DFT results

formula, symmetry, case, functional, result
La2InTe, P4/mmm, -, DFT-r2SCAN, density 6.90 g/cm³; energy above competing phases 164 meV/atom; cohesive energy 4.23 eV/atom; states at Fermi level 0.73 per eV per atom
Ir1 Ti1, "Cmmm, #65", (0 2 1) facet, DFT-r2SCAN, work function 4.4 eV
Ni2 S1 Se2 Ta1, "P21/m, #11", -, r2SCAN+rVV10, "barrier to sliding 3.73 meV/Å²; barrier to sliding, at the harder gap if there are two 3.73 meV/Å²"
Au1 Zn5, "P-62m, #189", -, DFT-r2SCAN, net magnetic moment 0.0 μB per atom